First-principles data

Calculations on trigonal AuInSb in P3m1, No. 156 with r²SCAN+rVV10 yield a reflectance at 450 nm of 81 %, a reflectance at 550 nm of 78 %, a reflectance at 633 nm of 78 % and a reflectance at 650 nm of 78 %.
Calculations on K2SrUSe4 in P2/m with r²SCAN+rVV10 yield an electron effective mass of 3.00 m0.
Calculations on cubic YRhP in P2_13, No. 198 with r2SCAN yield an interband imaginary permittivity ε″ at 0.5 eV of 38, an interband imaginary permittivity ε″ at 0.75 eV of 39, an interband imaginary permittivity ε″ at 1 eV of 29, an interband imaginary permittivity ε″ at 1.25 eV of 18, an interband imaginary permittivity ε″ at 1.5 eV of 20 and an interband imaginary permittivity ε″ at 2 eV of 19.
With r2SCAN, we obtain for tetragonal YSc2Fe in P4/mmm, No. 123 a real part of the dielectric constant at a wavelength of 633 nm of -2.4 and an imaginary relative permittivity (2nk) at 633 nm of 15.
Calculations on trigonal K3Sc(PO4)2 in P-3, No. 147 with r²SCAN shifted to the HSE06 gap yield a lowest photon energy with direct absorption coefficient α_dir ≥ 1 μm⁻¹ of 6.54 eV, a calculated absorption onset energy minus bandgap of 0.15 eV, a lowest photon energy with direct absorption coefficient α_dir ≥ 10 μm⁻¹ of 6.67 eV, a direct-transition absorption coefficient α(589 nm) of 0.00 per μm and a maximum theoretical PV efficiency for a 0.5-micrometer-thick absorber (direct absorption only) of 0.0 %.
With r2SCAN, we obtain for La3YAl8 in P3m1 a CIELAB lightness of 83, a CIELAB a* of 0.00, a CIELAB b* of -1 and a chroma in the CIE L*a*b* colour space of 1.
With r2SCAN, we obtain for rhombohedral Ni3AuBi8 in R-3, No. 148 a mean atomic volume of 24.5 Å^3/atom.
With r2SCAN, we obtain for K4AgCd3F12 in Im-3m a 3p orbital population per K atom (occupied states) of 6.0, a DOS-weighted average of E − E_VBM over occupied K 3p states of -12.48 eV, a 4d orbital population per Ag atom (occupied states) of 9.3, a DOS-weighted average of E − E_VBM over occupied Ag 4d states of -2.87 eV, a 4d orbital population per Cd atom (occupied states) of 9.9 and a DOS-weighted average of E − E_VBM over occupied Cd 4d states of -6.38 eV.